{"formula": "interstitial H in amorphous In-Sn-Zn oxide (In:Sn:Zn = 4:1:1)", "case": "charge -1, as a hydroxyl whose O is bonded to Sn at 2.20 Å, Zn at 2.21 Å, In at 2.33 Å, with the next O 2.1 Å from H", "xc": "DFT-r2SCAN", "remark": "a learned potential made the glass; this method's wavenumbers just missed their lab check", "harmonic O-H stretch wavenumber [cm-1]": 3542, "O-H bond length [Å]": 0.976, "Bader charge of H [e]": 0.59}
{"formula": "interstitial H in amorphous Al-Sn-Zn oxide (Al:Sn:Zn = 1:2:4)", "case": "charge -1, as a hydroxyl whose O is bonded to Sn at 2.05 Å, Sn at 2.15 Å, with the next O 1.82 Å from H", "xc": "DFT-r2SCAN", "remark": "a learned potential made the glass; this method's wavenumbers just missed their lab check", "harmonic O-H stretch wavenumber [cm-1]": 3420, "O-H bond length [Å]": 0.981, "Bader charge of H [e]": 0.62}
{"formula": "interstitial H in amorphous In-Sn oxide (In:Sn = 9:1)", "case": "charge +1, as a hydroxyl whose O is bonded to In at 2.20 Å, In at 2.28 Å, In at 2.30 Å, with the next O 1.67 Å from H", "xc": "DFT-r2SCAN", "remark": "a learned potential made the glass; this method's wavenumbers just missed their lab check", "harmonic O-H stretch wavenumber [cm-1]": 3140, "O-H bond length [Å]": 0.992, "Bader charge of H [e]": 0.62}
{"formula": "interstitial H in amorphous In-Ga-Sn oxide (In:Ga:Sn = 4:1:1)", "case": "charge +1, as a hydroxyl whose O is bonded to In at 2.14 Å, In at 2.25 Å, In at 2.31 Å, with the next O 1.4 Å from H", "xc": "DFT-r2SCAN", "remark": "a learned potential made the glass; this method's wavenumbers just missed their lab check", "harmonic O-H stretch wavenumber [cm-1]": 2119, "O-H bond length [Å]": 1.054, "Bader charge of H [e]": 0.63}
{"formula": "interstitial H in amorphous In-Sn oxide (In:Sn = 1:1)", "case": "charge -1, as a hydroxyl whose O is bonded to In at 2.18 Å, Sn at 2.20 Å, In at 2.20 Å, with the next O 1.78 Å from H", "xc": "DFT-r2SCAN", "remark": "a learned potential made the glass; this method's wavenumbers just missed their lab check", "harmonic O-H stretch wavenumber [cm-1]": 3161, "O-H bond length [Å]": 0.996, "Bader charge of H [e]": 0.63}
{"formula": "interstitial hydrogen in amorphous tin zinc oxide (Sn:Zn = 1:2)", "case": "-1 charge, hydroxyl H on an O linked to Zn at 2.15 Å and Sn at 2.27, 2.33 Å, next O at 2.29 Å from H", "xc": "DFT-r2SCAN", "remark": "a learned potential made the glass; this method's wavenumbers just missed their lab check", "harmonic O-H stretch wavenumber [cm-1]": 3569, "O-H bond length [Å]": 0.977, "Bader charge of H [e]": 0.60}
{"formula": "oxygen-vacancy–hydrogen complex near the interface of an amorphous HfO2 film on amorphous InGa3Zn2O8", "case": "distance from interface 1 into the amorphous HfO2: 2.0 Å", "xc": "DFT-r2SCAN", "remark": "one site in one model; the passivant doesn't stay bonded at the defect; its depth differs with its charge; this method missed its lab check", "harmonic O-H stretch wavenumber (charge state +3) [cm-1]": 3719, "anharmonic O-H stretch wavenumber (charge state +3) [cm-1]": 3541, "harmonic O-D stretch wavenumber (charge state +3) [cm-1]": 2708, "anharmonic O-D stretch wavenumber (charge state +3) [cm-1]": 2613}
{"formula": "interstitial H in amorphous SnO2", "case": "charge +1, as a hydroxyl whose O is bonded to Sn at 2.01 Å, Sn at 2.22 Å, with the next O 1.75 Å from H", "xc": "DFT-r2SCAN", "remark": "a learned potential made the glass; this method's wavenumbers just missed their lab check", "harmonic O-H stretch wavenumber [cm-1]": 3220, "O-H bond length [Å]": 0.990, "Bader charge of H [e]": 0.63}
{"formula": "interstitial H in amorphous In2O3 (in cells of 150 atoms)", "case": "q = -1, hydroxyl site: O coordinated by In (2.16 Å), In (2.24 Å), In (2.27 Å), next O 2.27 Å away from H", "xc": "DFT-r2SCAN", "remark": "a learned potential made the glass; this method's wavenumbers just missed their lab check", "harmonic O-H stretch wavenumber [cm-1]": 3632, "O-H bond length [Å]": 0.966, "Bader charge of H [e]": 0.51}
{"formula": "interstitial hydrogen in amorphous indium germanium oxide (In:Ge = 5:1)", "case": "q = -1, hydroxyl site: O coordinated by In (2.15 Å), In (2.19 Å), In (2.28 Å), next O 1.62 Å away from H", "xc": "DFT-r2SCAN", "remark": "a learned potential made the glass; this method's wavenumbers just missed their lab check", "harmonic O-H stretch wavenumber [cm-1]": 2874, "O-H bond length [Å]": 1.006, "Bader charge of H [e]": 0.62}
{"formula": "interstitial H in amorphous In-Al oxide (In:Al = 2:1)", "case": "charge -1, as a hydroxyl whose O is bonded to In at 2.16 Å, In at 2.19 Å, In at 2.39 Å, with the next O 2.03 Å from H", "xc": "DFT-r2SCAN", "remark": "a learned potential made the glass; this method's wavenumbers just missed their lab check", "harmonic O-H stretch wavenumber [cm-1]": 3522, "O-H bond length [Å]": 0.977, "Bader charge of H [e]": 0.59}
{"formula": "interstitial hydrogen in amorphous indium titanium oxide (In:Ti = 5:1)", "case": "charge -1, H bonded to an O whose In neighbours lie at 2.17 and 2.24 Å, next O at 1.55 Å from the H", "xc": "DFT-r2SCAN", "remark": "a learned potential made the glass; this method's wavenumbers just missed their lab check", "harmonic O-H stretch wavenumber [cm-1]": 3063, "O-H bond length [Å]": 0.994, "Bader charge of H [e]": 0.61}
{"formula": "interstitial hydrogen in amorphous indium magnesium oxide (In:Mg = 5:1)", "case": "+1 charge, hydroxyl H on an O linked to Mg at 2.12 Å and In at 2.17, 2.28 Å, next O at 2.31 Å from H", "xc": "DFT-r2SCAN", "remark": "a learned potential made the glass; this method's wavenumbers just missed their lab check", "harmonic O-H stretch wavenumber [cm-1]": 3656, "O-H bond length [Å]": 0.971, "Bader charge of H [e]": 0.59}